First-principles data

Compound	System	Functional	Remark	⁸⁹Y Fermi contact coupling a_iso [MHz]	Anisotropic ⁸⁹Y hyperfine parameter b (A∥ = a + 2b) [MHz]
cubic yttrium oxide	N–vacancy defect pair (N(O)–v(Y)), charge -3, spin 1/2, on the Y site with 6 O at a mean 2.28 Å, about C1 symmetry, nucleus: Y with 5 O at 2.12 to 2.40 Å and 1 N at 2.31 Å, 2.31 Å from the atom with the most spin	DD-PBE0 on HSE06 geometries	the isotropic part lacks core polarization	-0.18	-1.74